First-principles data

Au7In2Bi (Cmmm) by r2SCAN → colour CIELAB (L*) 87, colour CIELAB (a*) 0.00, colour CIELAB (b*) 3, colour CIELAB (C*) 3